DFT results

Compound; Symmetry; System; Method; Result
ordered MoS1.5Se0.5; Cm, #8; Ta atom occupying a Mo lattice site (TaMo) (site 4 of 4), 12.5% Ta-doped; PBE+D3(BJ); "unit cell dimension a 24.87 Å; b-axis lattice constant 3.208 Å; c 5.550 Å; average nearest-neighbor distance at the 6-coordinate dopant site 2.469 Å; relative variation of the volume per atom 0.579 %"
BaPtSi3; I4mm, #107; Ca atom occupying a Ba lattice site (CaBa), 1-in-5 replacement; r²SCAN; "unit cell dimension a 4.400 Å; c 9.974 Å; average nearest-neighbor distance at the 17-coordinate dopant site 3.308 Å; relative variation of the volume per atom -2.122 %"